Calculated properties

Calculations on RbNaSe (space group P4/nmm) with GGA-PBEsol yield a bulk modulus B0 of 21 GPa.
Calculations on Cu6Ru6NbIr3 (space group P3m1) with PET-OMat-S (machine-learned potential) yield a bulk modulus B0 of 215 GPa.